Relaxed structures from a DFT study of the gas-phase protolysis HfI4 + CH3SH → Hf(CH3S)I3 + HI

They can include metastable forms and fragments. Learned potentials proposed many of the starting structures.

A free molecule (1 C, 3 H, 1 Hf, 3 I and 1 S atoms, singlet), relaxed in ωB97X-D3(BJ):
9
pbc="F F F"
Hf 0.905 -0.135 -0.946
C -1.208 0.079 0.958
H -1.47 -0.712 1.673
H -0.173 0.395 1.21
H -1.842 0.963 1.1
S -1.412 -0.549 -0.741
I 1.427 2.459 -0.643
I 1.496 -0.888 -3.407
I 2.276 -1.612 0.795

The reactants' complex (1 C, 4 H, 1 Hf, 4 I and 1 S atoms, singlet), relaxed in ωB97X-D3(BJ):
11
pbc="F F F"
Hf 0.696 1.53 0.591
I -1.114 0.609 2.331
I -0.251 3.19 -1.289
I 1.907 3.333 2.132
I 2.81 -0.053 0.11
C -0.49 -1.878 -0.493
H 0.546 -2.233 -0.424
H -0.934 -1.843 0.51
H -1.062 -2.535 -1.16
S -0.406 -0.226 -1.207
H -1.703 0.105 -1.101
